DFT results

When the cobalt iridium germanide CoIrGe<sub>2</sub> [Pmn2<sub>1</sub>] is calculated with DFT-r2SCAN, the mean distance from Ir to its 6 nearest neighbours is 2.478 Å.